DFT results

formula	system	theory	remark	XPS chemical shift ΔEb of the Ga 2p level relative to its mean in the defect-free film [eV]
InGaZnO4 in the amorphous state	Ga atom (with a share of the trapped electrons; neighbours O at 1.86, 1.89 and 1.91 Å; nearest metal Ga at 2.71 Å; 1.53 Å from the defect) at an O vacancy (charge 0; the missing O was bonded to 1 In, 2 Ga and 1 Zn; nearest metals Ga at 1.5 Å, Ga at 1.7 Å, Zn at 2.2 Å, In at 2.4 Å and Ga at 3.5 Å)	LAK ΔSCF on r2SCAN geometries	not checked against measurements; a learned potential made the glass	-0.55